| formula | case | theory | remark | result |
|---|---|---|---|---|
| NH₂⁺ + ZrCl(NH₂) + 2e⁻ fragmentation channel of gas-phase ZrCl(NH₂)₂ under electron impact | - | ωB97M-V//ωB97X-D3(BJ) | not checked against measurements; a ground state's spin is unsure | thermochemical threshold energy at 0 K 15.70 eV |
| amorphous In-Ga-Zn oxide (In:Ga:Zn = 4:2:3) | O atom (bonded to 2 Ga and 1 Zn at 1.84 to 1.99 Å), defect-free, quenched sample 3 | HSE06 on r²SCAN geometries | such values missed their lab check; a learned potential made the glass | quadrupole coupling C_Q of ¹⁷O 5.52 MHz |